Au5Mn (C2/m, #12) was studied in r2SCAN, where its electronic DOS in a window of about ±0.2 eV centered on the Fermi energy equals 0.305 states/eV per atom, its spin polarization ratio near the Fermi energy equals -13.43 % and its largest local magnetic moment (spin contribution) equals 4.286 Bohr magnetons.